Simulation summary

formula  space group  theory  net magnetization [μB per atom]
Rb3Eu(BO3)2  No. 58  r²SCAN  0.5
CaPu2Cl8  No. 12  r²SCAN+rVV10  0.0
BaCu8Mg2V6O26  No. 6  r²SCAN  0.0
FePd6Te  P4/mmm  r²SCAN  0.6
Ni3Mn2Cr(PO4)6  No. 1  r²SCAN+U  0.4
TlNiPu2S4  No. 63  r²SCAN  0.0
K2CeAlSi4O12  No. 15  r²SCAN+U  0.1
ZnScMo3O8  No. 9  r²SCAN+U  0.0